Within ωB97M-V/SMD//B3LYP-D4 with no outer waters, [Y(C2H4O7P2)(H2O)4]⁻(aq) (capped trigonal prismatic, singlet, ligand bound by 3 phosphoryl O, protonated at alcohol O; ligand, in any protonation state: 1-hydroxyethane-1,1-diphosphonate) is found to have an intrinsic atomic orbital charge on Y of 1.43 e, an intrinsic atomic orbital charge on the 1-hydroxyethane-1,1-diphosphonate ligand of -3.04 e, a mean intrinsic atomic orbital charge per water ligand of 0.15 e and an intrinsic atomic orbital charge on the most positive H of 0.437 e.